Computed values

1. IrTeSe$_{4}$ (C2/m, no. 12): r2SCAN+rVV10 bulk modulus 45 GPa
2. NaCl-type BaO: r2SCAN+rVV10 bulk modulus 79 GPa [measured: bulk modulus 66.2 GPa (halite, 298 K, isothermal, K' fixed at 5.7)]
3. K$_{2}$H$_{7}$P$_{3}$O$_{9}$ (P$\bar{1}$, no. 2): r2SCAN meta-GGA bulk modulus 19 GPa
4. La$_{2}$Ru$_{2}$GeSi (P4mm, no. 99): r2SCAN meta-GGA bulk modulus 72 GPa
5. SrAgAu$_{2}$Zn (I$\bar{4}$m2, no. 119): r2SCAN meta-GGA bulk modulus 70 GPa
6. MgSnMoO$_{6}$ (P4$_{2}$nm, no. 102): r2SCAN meta-GGA bulk modulus 173 GPa
7. TeSe2 (P-3m1): r2SCAN+rVV10 bulk modulus 31 GPa
8. Cu$_{3}$Ge (Pm$\bar{3}$m, no. 221): r2SCAN meta-GGA bulk modulus 144 GPa
9. Y$_{4}$In$_{2}$O (I4/mmm, no. 139): r2SCAN meta-GGA bulk modulus 71 GPa
10. LiBr·H$_{2}$O (Cmcm, no. 63): r2SCAN meta-GGA bulk modulus 26 GPa
11. ZnSO4 (Pnma): r2SCAN meta-GGA bulk modulus 80 GPa
12. Y$_{2}$NiRh (P2$_{1}$/m, no. 11): r2SCAN meta-GGA bulk modulus 90 GPa
13. TmCu2Ge2 (I4/mmm): r2SCAN meta-GGA bulk modulus 115 GPa
14. Ba$_{3}$Fe$_{3}$N$_{5}$ (P$\bar{1}$, no. 2): r2SCAN meta-GGA bulk modulus 76 GPa
15. ScCoRhSn (F$\bar{4}$3m, no. 216): r2SCAN meta-GGA bulk modulus 148 GPa
16. Sc$_{3}$IrZn$_{2}$ (Cmmm, no. 65): r2SCAN meta-GGA bulk modulus 105 GPa